Compound & System & Theory & Remark & Result \\
\hline
amorphous HfO2 with 6.7 OH per nm² & C atom (bonded to 3 H and B; one of 3 alike) of intact adsorbed BMe3, coverage 0.84 per nm² & PBEsol ΔSCF on r2SCAN+rVV10 geometries & its lab check passed, but had no case like this; one small patch, and a learned potential made the glass & BE(C 1s) relative to E_vac of the surface prior to adsorption (single-line experimental calibration) 287.50 eV \\
bare (0001) face of beta-Si3N4 & C atom (in C6H18N3Si; bonded to 2 H and N, and to Si of the surface) of reacted SiH(NMe2)3 (split into C6H18N3Si (on N and Si) and H (on N)), surface coverage 0.67 nm⁻² & r2SCAN ΔSCF on r2SCAN+rVV10 geometries & its lab check passed, but had no case like this; the surface is metastable, as it has a lower form; other products may be lower & BE(C 1s) relative to E_vac of the surface prior to adsorption (single-line experimental calibration) 290.30 eV \\
bare Cu2O(111) & C atom (in C2H5; bonded to 2 H and C, and to O of the surface) of reacted AlEt3 (split into C4H10Al (on Cu and O) and C2H5O (with O from the slab, with no bond to the surface)), coverage 0.81 per nm² & HSE06 ΔSCF on r2SCAN+rVV10 geometries & its lab check passed, but had no case like this; another termination may be more stable; the surface is metastable, as it has a lower form; other products may be lower; less sure, as electrons probably drifted into a level that the hole pulls down & BE(C 1s) relative to E_vac of the surface prior to adsorption (single-line experimental calibration) 291.82 eV \\
hydroxylated β-Ga2O3(010), with 5.8 terminal OH and 5.8 bridging OH per nm² & C atom (in C2H6GaO; bonded to 2 H, C and Ga) of the adsorbed product of the step O-GaEt2* + H2O → O-GaEt(OH)* + C2H6 (earlier: GaEt3 binds at O-H and loses Et as C2H6), coverage 0.73 per nm² & HSE06 ΔSCF on r2SCAN+rVV10 geometries & its lab check passed, but had no case like this; the product may have lower forms & BE(C 1s) relative to E_vac of the surface prior to adsorption (single-line experimental calibration) 289.48 eV \\
Si(100)-(2×1), with one Br on each dimer atom & C atom (in CH3; bonded to 3 H, and to Si of the surface) of reacted AlMe2Cl (split into CH3AlBrCl (with Br from the slab, with no bond to the surface) and CH3 (on Si)), coverage 0.85 per nm² & PBEsol ΔSCF on r2SCAN+rVV10 geometries & its lab check passed, but had no case like this; other products may be lower & BE(C 1s) relative to E_vac of the surface prior to adsorption (single-line experimental calibration) 288.61 eV \\
germanium (100) surface (2×1) whose dimers each carry one hydrogen atom and one OH group, with all the groups on the same side of the row & C atom (in C8H24N4Ta; bonded to 3 H and N; one of 8 alike) of the adsorbed product of the step O-H* + Ta(NMe2)5 → O-Ta(NMe2)4* + HNMe2, surface coverage 0.78 nm⁻² & HSE06 ΔSCF on r2SCAN+rVV10 geometries & its lab check passed, but had no case like this; the product may have lower forms & BE(C 1s) relative to E_vac of the surface prior to adsorption (single-line experimental calibration) 290.23 eV \\
adsorbate-free Mo(110) & C atom (bonded to 3 H and C; one of 2 alike) of intact adsorbed HNEt2, surface coverage 0.89 nm⁻² & r2SCAN ΔSCF on r2SCAN+rVV10 geometries & its lab check passed, but had no case like this & C 1s BE (vs. EF, one-point calibration to experiment) 285.06 eV \\
bare (10-10) face of GaN & C atom (bonded to 3 H and Al; one of 2 alike) of intact adsorbed AlMe2Cl, surface coverage 1.01 nm⁻² & HSE06 ΔSCF on r2SCAN+rVV10 geometries & its lab check passed, but had no case like this; at best metastable, as a reacted form is lower & BE(C 1s) relative to E_vac of the surface prior to adsorption (single-line experimental calibration) 287.84 eV \\
bare (100) face of TiN & C atom (in CH3AlCl; bonded to 3 H and Al) of the adsorbed product of the step AlMe2Cl → AlMeCl* + Me*, surface coverage 0.86 nm⁻² & r2SCAN ΔSCF on r2SCAN+rVV10 geometries & its lab check passed, but had no case like this; the program warned about the relaxation's electronic state; the product may have lower forms & C 1s BE (vs. EF, one-point calibration to experiment) 284.25 eV \\
hydroxylated α-Al2O3(0001), with 15.3 bridging OH per nm² & C atom (in C4H10AlO; bonded to 2 H, O and C) of the adsorbed product of the step O-AlEt2* + H2O2 → O-AlEt(OEt)* + H2O (earlier: AlEt3 monomer binds at O-H and loses Et as C2H6), coverage 0.73 per nm² & r2SCAN ΔSCF on r2SCAN+rVV10 geometries & its lab check passed, but had no case like this; the product may have lower forms & BE(C 1s) relative to E_vac of the surface prior to adsorption (single-line experimental calibration) 290.50 eV \\
clean (11-20) surface of the 4H polytype of SiC & C atom (in C2H3O2; bonded to 3 H and C) of reacted acetic acid (split into C2H3O2 (on C and Si) and H (on C)), surface coverage 0.93 nm⁻² & r2SCAN ΔSCF on r2SCAN+rVV10 geometries & other products may be lower & BE(C 1s) relative to E_vac of the surface prior to adsorption (single-line experimental calibration) 289.77 eV; ΔBE(C 1s) vs. the substrate peak 1.97 eV; C 1s XPS shift due to initial-state effects, measured from the substrate's own peak 0.20 eV; final-state term of ΔEB(C 1s) relative to the substrate peak 1.77 eV \\
clean (100) facet of the cubic polymorph of TaN (distorted structure) & C atom (bonded to O and 2 C, and to Ta of the surface) of intact adsorbed acetone, surface coverage 0.65 nm⁻² & r2SCAN ΔSCF on r2SCAN+rVV10 geometries & its lab check passed, but had no case like this; the thin slab distorts; the surface is metastable, as it has a lower form; the slab is probably too thin, so it may be 0.4 eV off & C 1s BE (vs. EF, one-point calibration to experiment) 285.01 eV \\
hydroxylated anatase TiO2(001), with 4.7 terminal OH per nm² & C atom (bonded to H and 2 C; one of 4 alike) of intact adsorbed benzotriazole, coverage 0.78 per nm² & HSE06 ΔSCF on r2SCAN+rVV10 geometries & its lab check passed, but had no case like this; the real surface's full reconstruction is left out & BE(C 1s) relative to E_vac of the surface prior to adsorption (single-line experimental calibration) 290.62 eV \\
pristine bixbyite-type Y2O3(111) & C atom (bonded to H and 2 O, and to O of the surface) of intact adsorbed HCOOH, surface coverage 0.52 nm⁻² & PBEsol ΔSCF on r2SCAN+rVV10 geometries & its lab check passed, but had no case like this; at best metastable, as a reacted form is lower & BE(C 1s) relative to E_vac of the surface prior to adsorption (single-line experimental calibration) 293.32 eV \\
a-SiO2 with OH coverage of 4.1 nm⁻² & C atom (in C2H5OSi; bonded to 3 H and C) of the adsorbed product of the step O-H* + (O)2Si(OEt)2* → (O)3Si(OEt)* + EtOH (earlier: Si(OEt)4 binds at O-H and loses OEt as EtOH, then the grafted group loses OEt as EtOH to another O-H), surface coverage 0.69 nm⁻² & HSE06 ΔSCF on r2SCAN+rVV10 geometries & its lab check passed, but had no case like this; one small patch, and a learned potential made the glass; the surface is metastable, as it has a lower form; the product may have lower forms & BE(C 1s) relative to E_vac of the surface prior to adsorption (single-line experimental calibration) 290.34 eV \\
bare W(110) & C atom (in CH3O; bonded to 3 H and O) of reacted Si(nPr)(OMe)3 (split into C5H13O2Si (on W) and CH3O (on W)), coverage 0.67 per nm² & PBEsol ΔSCF on r2SCAN+rVV10 geometries & its lab check passed, but had no case like this; other products may be lower & C 1s BE (vs. EF, one-point calibration to experiment) 285.92 eV \\